Calculated properties

| compound | method | work of interfacial separation [J m-2] | closest atomic contact across the interface [Å] | interface dipole potential [eV] |
|---|---|---|---|---|
| cubic SnTe (100)/6H SiC (10$\bar{1}$0) stack | r2SCAN+rVV10 | 2.53 | 2.18 | -0.219 |
| orthorhombic MoO$_{3}$ (100)/ε-GaSe (0001) stack | r2SCAN+rVV10 | 0.180 | 3.11 | 1.32 |